| crystal | system | theory | remark | result |
|---|---|---|---|---|
| β-Si3N4(0001) with NH2 at 6.0 × 10¹⁴ cm⁻² and NH at 6.0 × 10¹⁴ cm⁻² | reaction N-H* + SiHMe3 → N-SiMe3* + H2 (first ligand exchange), 1.50 nm² surface cell | RPBE//r2SCAN+rVV10 | not checked against measurements | ΔE_ads of the pre-reaction complex (negative when bound) 0.18 eV; reaction energy from separated reactants to separated products 0.11 eV; energy change on going from infinitely separated reactants to surface-bound products, before any desorb 0.11 eV; volatile by-product desorption energy 0.00 eV |
| Ge(111), with one H on each top Ge atom | etch step (*Ge)3GeCl + H2O(g) → (*Ge)2GeCl(OH) + *GeH (H2O breaking the Ge-Ge back bond), 1.25 nm² cell | RPBE//r2SCAN+rVV10 | not checked against measurements | ΔE_ads before reaction (negative if bound) -0.02 eV; E(product) − E(separated reactants) 1.31 eV |
| amorphous SiO2 with a surface OH density of 4.1 nm⁻² | etch step (*O)2SiF2 + H(g) → (*O)SiHF2 + *O• (H• breaking the Si-O back bond, from the Si side; once the site has reacted with 1 HF), site with one Si initially coordinated to two F (1.57, 1.58 Å) and two O (1.60, 1.61 Å), cleavage of its 1.61 Å bond, 1.45 nm² surface cell | HSE06-D3(BJ)//r2SCAN+rVV10 | not checked against measurements; one patch of a glass that a learned potential made; one site of one small amorphous model; the surface is metastable, as it has a lower form | ΔE_ads prior to reaction (< 0 when bound) -0.03 eV; ΔE_rxn (separated reactants → product, best site found) 1.63 eV |
| H/Si(100)-(2×1) with H-Si-Si-H dimers | etch step (*Si)2(*SiH)Si• + CH3F(g) → (*Si)2(*SiH)SiF + CH3(g) (the dangling bond taking F from CH3F), 1.18 nm² supercell | rev-vdW-DF2//r2SCAN+rVV10 | not checked against measurements | ΔE_ads prior to reaction (< 0 when bound) -0.22 eV; reaction energy from separated reactants to separated products -0.77 eV; final-state energy relative to the separated reactants (products still adsorbed) -0.91 eV; desorption energy E_des of the volatile product 0.14 eV |
| fluorinated bixbyite In2O3(111), with 3.4 F per nm² | ligand transfer F* + Al(CH3)3 → CH3* + AlF(CH3)2, which hands CH3 to a top In atom (originally bonded to 3 O and 3 F; already with 2 CH3 in place of as many F; already 2.7 Å from its original site), 1.78 nm² cell | RPBE//r2SCAN+rVV10 | not checked against measurements; the reagent may bind far more strongly at the surface's O | ΔE_ads before reaction (negative if bound) -0.46 eV |
| fluorinated α-Al2O3(1-102) (8.2 nm⁻² terminal F, 8.2 nm⁻² bridging F) | etch step *AlF + *O + HCl(g) → *AlF-Cl + *O-H (HCl splitting its H-Cl bond), at a site with one Al that starts bonded to O at 1.83, O at 1.85, O at 1.88, O at 1.94, O at 2.00 and F at 1.93 Å, 1.22 nm² cell | RPBE//r2SCAN+rVV10 | not checked against measurements; the surface is metastable, as it has a lower form | ΔE_ads prior to reaction (< 0 when bound) 0.07 eV |
| Si0.5Ge0.5(100)-(2×1), with one F on each dimer atom | etch step (*Ge)2SiF2 + F2(g) → (*Ge)SiF3 + *GeF (F2 breaking the Si-Ge back bond; once the site has reacted with 1 F2), at a site where one Si atom starts bonded to F at 1.58, F at 1.59, Ge at 2.37, Ge at 2.37 Å, 1.22 nm² cell | rev-vdW-DF2//r2SCAN+rVV10 | not checked against measurements; one random arrangement of the alloy | ΔE_ads before reaction (negative if bound) -0.14 eV |
| (01-12) surface of α-AlF3 at its hexacoordinate site | ligand transfer F* + Si(CH3)3(NMe2) → NMe2* + SiF(CH3)3, which hands NMe2 to a top Al atom (originally bonded to 6 F), surface unit cell of 1.92 nm² | ωB97M-V//r2SCAN+rVV10 | not checked against measurements | ΔE_ads before reaction (negative if bound) -1.56 eV; reaction energy from the separated reactants to the separated products 0.28 eV; E(adsorbed products) − E(separated reactants) -1.36 eV; ΔE_des of the gaseous product 1.64 eV; reaction energy with the surface in its lowest-energy configuration found, separated reactants to separated products 0.08 eV |